Simulation summary

At the HSE06 level, Hf2PtN2I4 (C2/m, No. 12) shows a calculated lowest direct bandgap of 1.74 eV. At the a learned potential, harmonic, on a structure that the potential relaxed and DFT didn't level, CoHfGe (P-62m, No. 189) shows a frequency of the softest zone-centre optic mode with a machine-learning interatomic potential (negative when imaginary) of 53 cm-1, a maximum phonon frequency at Γ from a machine-learned interatomic potential (no NAC) of 275 cm-1, a lowest cell-doubling zone-boundary phonon frequency (MLIP, imaginary modes shown as negative) of 43 cm-1, a MLIP minimum phonon frequency ω_min (negative if imaginary, otherwise 0) of 0 cm-1, a MLIP maximum phonon frequency of 284 cm-1 and a MLIP-predicted mean phonon wavenumber of 173 cm-1.